First-principles data

- bare Mo(110), reaction MoO2Cl2 → MoO2Cl* + Cl* at a full inhibitor layer of butanal (bound by butanal → C4H7O* + ½ H2; 5.9 per nm²), less one molecule per cell,, 1.54 nm² cell: r2SCAN+rVV10 (remark: not checked against measurements) reaction energy from the separated reactants to the adsorbed products -1.23 eV
- Mn on free-standing 1L h-BN with an H-passivated single-ring hexavacancy, one H on each of its 6 edge atoms, transition-state structure for through-plane migration across the sheet: r2SCAN+rVV10 sheet deformation energy 1.56 eV
- interstitial hydrogen in amorphous InGaZnO₄ quenched at 3 K/ps, 168-atom model no. 1: r2SCAN (remark: a learned potential made the glass; not checked against measurements) ⟨E⟩ over all O sites minus E of the most stable configuration found, charge state +1 0.82 eV, energy scatter (1σ) over all O sites, charge +1 0.37 eV
- alpha-Al₂O₃, point defect Ca_Al, [defect] = 1×10²⁰ cm⁻³, q = -1, ignoring scattering from mobile carriers: PBEsol (partly with r2SCAN force constants) + T-matrix and Boltzmann transport (remark: the same calculation in r2SCAN missed its lab check on dopants that give free carriers; the defect's scattering is probably a little low) mean inverse phonon lifetime at 2 THz from defect-induced force-constant changes alone 0.50 ns⁻¹, mean inverse phonon lifetime at 3 THz from defect-induced force-constant changes alone 2.9 ns⁻¹, mean inverse phonon lifetime at 4 THz from defect-induced force-constant changes alone 13 ns⁻¹, mean inverse phonon lifetime at 6 THz from defect-induced force-constant changes alone 120 ns⁻¹, mean inverse phonon lifetime at 8 THz from defect-induced force-constant changes alone 110 ns⁻¹, mean inverse phonon lifetime at 12 THz from defect-induced force-constant changes alone 140 ns⁻¹
- aqueous cleavage of the Si-O bond of Si(OH)2-O in the ring Si(OH)2O(Si(OH)2O)2 (a cluster model of strained SiO2) by HF2⁻, explicit solvation by 3 further H2O, 1 mol dm⁻³ etchant, by an associative mechanism: ωB97M-V/SMD//B3LYP-D4 (remark: this method missed its lab check) electronic energy of the pre-reaction complex with respect to the separated reactants -98.8 kJ mol⁻¹, electronic energy change from the separated reactants to the first transition state (forming the Si-F bond) -48.5 kJ mol⁻¹, Eel(adduct intermediate) − Eel(separated reactants) -73.7 kJ mol⁻¹, electronic energy of TS2 (Si-O bond cleavage and H transfer) relative to the separated reactants -59.0 kJ mol⁻¹, electronic energy of the post-reaction complex with respect to the separated reactants -91.0 kJ mol⁻¹
- rutile TiO2 with 2 Ga for Ti and 1 O vacancy in 8 formula units, lowest arrangement found, (110) film clamped to the lattice of MoO2, space group P1: DD-PBE0 on r2SCAN+rVV10 geometries (remark: not checked against measurements; for one orientation of the dopants) computed bandgap 3.90 eV
- transfer of one chlorine atom from adsorbed Mo(NH₂)Cl₂ to the Mo/N-terminated β-Mo₂N(001) surface to leave adsorbed Mo(NH₂)Cl: optB88-vdW//rev-vdW-DF2 (remark: the same calculation in rev-vdW-DF2 missed its lab check) activation energy from the adsorbed reactant 0.03 eV
- non-crystalline In₂O₃, O atom (bonded to 3 In; 3.77 Å from the defect) at interstitial H (charge -1; as H on metal; nearest metals In at 1.8 Å, In at 2.3 Å, In at 2.5 Å, In at 2.5 Å and In at 3.2 Å): r2SCAN (remark: not checked against measurements; a learned potential made the glass; usually not the lowest form at this charge; without the cell's charged background, about 0.2 eV higher per unit of positive charge; with the core hole its sign may differ) O 1s XPS binding energy shift (initial-state approximation) referenced to the mean of all O sites in the defect-free film -0.25 eV, initial-state O 1s core-level shift (CLS) from the same atom's binding energy in the pristine structure -0.06 eV
- AlMe3 adsorbed on β-Si3N4(0001) with 6.0 Cl and 6.0 NH per nm², molecular adsorption, coverage 0.67 nm⁻²: r2SCAN+rVV10 (remark: at best metastable, as a reacted form is lower in r2SCAN+rVV10) substrate deformation energy E_def,sub 0.01 eV, adsorbate preparation energy 0.02 eV, adsorbate-surface interaction energy relative to the deformed fragments -0.41 eV, nonlocal dispersion contribution to the adsorption energy -0.24 eV
- polar o-phase of ZrO₂ (Pca2₁), (111) epitaxial film, in-plane biaxial strain -1%: LDA (remark: not checked against measurements) a 5.191 Å, lattice constant b 4.998 Å, c 5.014 Å
- NF3 adsorbed on bare Ru(0001), coverage 0.99 per nm², reacted: split into N (on Ru) and 3 × F (on Ru), 3 F-N bonds opened: r2SCAN+rVV10 (remark: this method missed its lab check; other products may be lower) reaction energy for chemisorption from the gas, with reaction at the surface (negative = exothermic) -7.22 eV
- Σ13 (431)[-111] symmetric tilt grain boundary in L12 Al3Sc: PBEsol (remark: not checked against measurements) GB energy 1.114 J/m2